DFT results

Formula	Case	Method	Remark	Result
InSb:Be (F-43m, N_Be = 9.0×10²⁰ cm⁻³, 6.25% of In sites)	r2SCAN+rVV10-optimized lattice of the undoped material, ordered uncharged dopants	r2SCAN meta-GGA	not checked against measurements	mean linear lattice strain if the cell were freed -0.933 %; linear lattice strain per dopant density -10.34 Å³; computed change in the band gap from the dopants' lattice strain alone 0.170 eV
2H-MoS2 (P63/mmc) with Ti on 12.5% of the Mo sites (2.3×10²¹ cm⁻³)	bulk layered crystal, periodic array of neutral dopants, at the undoped r2SCAN+rVV10 lattice	r2SCAN+rVV10	not checked against measurements	mean linear lattice strain if the cell were freed 0.033 %; lattice strain along c if the cell were freed -1.507 %; lattice strain perpendicular to c if the cell were freed 0.803 %; linear lattice strain per dopant density 0.14 Å³; computed change in the band gap from the dopants' lattice strain alone -0.095 eV